DFT results

Si in fcc Ir: grain-boundary diffusion, Σ9 (221)[1-10] symmetric tilt by GGA-PBEsol (remark: the same calculation in r2SCAN missed its lab check) -> Si–V pair migration energy along [1-10] (Ir sites) 1.49 eV, Si–V pair migration energy along [11-4] (Ir sites) 1.85 eV, Si interstitial/interstitialcy migration energy, [1-10] direction 1.01 eV, Si interstitial/interstitialcy migration energy, [11-4] direction 4.11 eV